Relaxed structures from a DFT study of AlF adsorbed on Rh(100)

They can include metastable forms and reference structures, such as a clean host or a free molecule. Learned potentials proposed many of the starting structures, and made any amorphous part.

A slab (AlFRh80), relaxed in rev-vdW-DF2 with the first 48 atoms held:
82
Lattice="10.7803 0 0 0 10.7803 0 0 0 25" pbc="T T F"
Rh 0 0 6
Rh 2.695 0 6
Rh 5.39 0 6
Rh 8.085 0 6
Rh 0 2.695 6
Rh 2.695 2.695 6
Rh 5.39 2.695 6
Rh 8.085 2.695 6
Rh 0 5.39 6
Rh 2.695 5.39 6
Rh 5.39 5.39 6
Rh 8.085 5.39 6
Rh 0 8.085 6
Rh 2.695 8.085 6
Rh 5.39 8.085 6
Rh 8.085 8.085 6
Rh 1.347 1.347 7.906
Rh 4.043 1.347 7.906
Rh 6.738 1.347 7.906
Rh 9.433 1.347 7.906
Rh 1.347 4.043 7.906
Rh 4.043 4.043 7.906
Rh 6.738 4.043 7.906
Rh 9.433 4.043 7.906
Rh 1.347 6.738 7.906
Rh 4.043 6.738 7.906
Rh 6.738 6.738 7.906
Rh 9.433 6.738 7.906
Rh 1.347 9.433 7.906
Rh 4.043 9.433 7.906
Rh 6.738 9.433 7.906
Rh 9.433 9.433 7.906
Rh 0 0 9.811
Rh 2.695 0 9.811
Rh 5.39 0 9.811
Rh 8.085 0 9.811
Rh 0 2.695 9.811
Rh 2.695 2.695 9.811
Rh 5.39 2.695 9.811
Rh 8.085 2.695 9.811
Rh 0 5.39 9.811
Rh 2.695 5.39 9.811
Rh 5.39 5.39 9.811
Rh 8.085 5.39 9.811
Rh 0 8.085 9.811
Rh 2.695 8.085 9.811
Rh 5.39 8.085 9.811
Rh 8.085 8.085 9.811
Rh 1.354 1.34 11.726
Rh 6.731 1.341 11.727
Rh 9.432 1.345 11.738
Rh 4.042 1.35 11.737
Rh 1.349 4.042 11.738
Rh 4.042 4.042 11.74
Rh 6.735 4.042 11.738
Rh 9.432 4.042 11.741
Rh 1.354 6.745 11.725
Rh 4.042 6.734 11.737
Rh 6.731 6.744 11.726
Rh 9.432 6.74 11.738
Rh 1.344 9.433 11.737
Rh 4.042 9.432 11.731
Rh 6.741 9.433 11.737
Rh 9.432 9.432 11.74
Rh 2.694 0 13.557
Rh 5.39 -0.001 13.557
Rh 0.005 2.689 13.573
Rh 2.695 2.69 13.56
Rh 5.388 2.69 13.56
Rh 8.079 2.688 13.573
Rh 0.005 5.395 13.573
Rh 2.694 5.394 13.559
Rh 5.388 5.394 13.559
Rh 8.079 5.395 13.573
Rh 0.004 8.085 13.559
Rh 2.693 8.084 13.556
Rh 5.39 8.084 13.557
Rh 8.08 8.085 13.56
Rh 0.004 10.778 13.559
Rh 8.081 10.778 13.56
Al 9.433 4.043 15.255
F 9.434 4.044 16.916
